DFT results

According to HSE06 on r2SCAN geometries, an In atom (neighbours O at 2.10, 2.12, 2.16, 2.23, 2.24 and 2.41 Å; nearest metal Zn at 2.95 Å; 4.71 Å from the defect) at an O vacancy (charge +1; the missing O was bonded to 1 Ga and 3 Zn; nearest metals Ga at 1.8 Å, Zn at 2.1 Å, Zn at 2.9 Å, Zn at 3.1 Å and Ga at 3.3 Å) in amorphous InGaZnO4 (cooled at 3 K/ps) (remark: not checked against measurements; a learned potential made the glass; it may ionize in a larger cell; this method's Ga and In couplings were 30 to 70% too small in two measured radicals; the isotropic part lacks core polarization; this form is never the stable one in HSE06) has an a_iso(¹¹⁵In) of 50.3 MHz, a ¹¹⁵In hyperfine interaction along the principal axis of weakest coupling of 49.3 MHz, an intermediate-magnitude principal value of the ¹¹⁵In hyperfine tensor of 49.6 MHz and a ¹¹⁵In hyperfine coupling tensor principal component (largest in magnitude) of 52.2 MHz.